formula & symmetry & theory & formation energy per atom [eV per atom] \\
\hline
WSnTiO$_7$ & P2$_1$/c, no. 14 & r2SCAN+rVV10 & -2.47 \\